Computed values

Crystal & Symmetry & System & Theory & Remark & Result \\
\hline
cubic Al$_2$Pt & Fm$\bar{3}$m & vacancy-mediated Ca diffusion, on the Al sublattice, in a pair with one Al vacancy & r²SCAN & - & Q$_{Bader}$(Ca), lowest-energy state 1.40 e; local magnetic moment on Ca in the most stable configuration 0 μ_B; ΔV$_{rel}$ (ground state) 4.2 Å3; shortest Ca-Pt distance in the lowest-energy state 2.65 angstrom; shortest Ca-Al distance in the lowest-energy state 3.31 angstrom \\
hexagonal NbN & P$\bar{6}$m2 & vacancy-mediated Ca diffusion, on the Nb sublattice, in a pair with one Nb vacancy & r²SCAN & a structure wasn't relaxed in its final electronic state & Bader charge on Ca at the saddle point 1.29 e; magnetic moment of Ca at the transition state 0.08 μ_B; transition-state relaxation volume 1.8 Å3; nearest calcium-nitrogen distance at the transition state 2.28 angstrom; nearest calcium-niobium distance at the transition state 2.88 angstrom \\
m-ZrO$_2$ & - & Ti$_{\mathrm{Zr}}$–Ca$_{\mathrm{Zr}}$ complex, charge -2, atom: Ca with 7 O at 2.22 to 2.43 Å, part of the defect & r²SCAN & - & QTAIM atomic charge of Ca in the ground state 1.57 e \\
one Ca atom on free-standing monolayer 1H-MoSe2 with two Se vacancies, one in each face and as close as they can be & - & where it lands & r2SCAN+rVV10 & - & atoms-in-molecules (AIM) charge on Ca 1.46 e; Hirshfeld spin moment of Ca 0.00 μ_B; total magnetic moment 0.0 μ_B; minimum Ca–Mo distance 3.09 angstrom; minimum Ca–Se distance 3.15 angstrom \\
hexagonal Os & P6$_3$/mmc & Ca$_{\mathrm{Os}}$ & r²SCAN & - & partial charge on calcium from Bader analysis 1.15 e; μ(Ca) 0 μ_B; trace of the relaxation volume tensor 6.8 Å3; minimum Ca-Os distance 2.76 angstrom \\